Computed values

Formula	Symmetry	System	measured	Method	Formation enthalpy [eV/atom]
Hf2TiN3	P-3m1, #164	-	-	r²SCAN	-1.91
ordered Hg0.25Zn0.75Se	P-43m, #215	-	-	r2SCAN+rVV10	-0.66
Sc2SnO	Pnma, #62	-	-	r²SCAN	-1.94
Pa15SbN16	Im-3m, #229	-	-	r²SCAN	-1.61
BaPd2Sn	Pnma	-	-	r²SCAN	-0.73
MgCuAs	Pnma, #62	-	-	r²SCAN	-0.43
Ca7AgNb8F48	P-1, #2	-	-	r²SCAN	-3.52
Ni2Mn3O8	C2/m, #12	-	-	HSE	-1.61
Al5Sb3Te3	Pmm2, #25	-	-	r2SCANh	-0.43
CaMnTeO6	P312, #149	-	-	r2SCAN+U	-2.05
KAg2AsO4	I-42m, #121	-	-	r²SCAN	-1.14
Ag18NiN6Se5O18	P3, #143	-	-	r²SCAN	-0.05
HfTi5C5	C2/m, #12	-	-	r²SCAN	-0.92
PbMn2F6	P-31m, #162	-	-	r2SCAN+U	-2.80
TlVO3	Pbcm, #57	-	-	HSE	-1.98
Ba12MgAu7	R-3	-	-	r²SCAN	-0.55
Ta3SeI7	P63mc, #186	-	-	HSE06+D3	-0.62
alpha-PrB3O6	-	-	-	r²SCAN	-2.95
CoSn3	Cmce	-	-	DFT-LDA	-0.12
Ba3MgTa2O9	P63/mmc, #194	-	-	HSE	-3.09
Na2Ga7Ge	P-4m2, #115	-	-	r2SCAN+rVV10	-0.14
tetrarooseveltite (BiAsO4)	-	spin-restricted	BiAsO4 (phase not stated): formation enthalpy -795.21 kJ/mol (298.15 K)	r²SCAN	-1.43
CrHf15O32	Cm	-	-	r²SCAN	-3.56
6H-BaTcO3	-	-	-	r2SCAN+rVV10	-2.48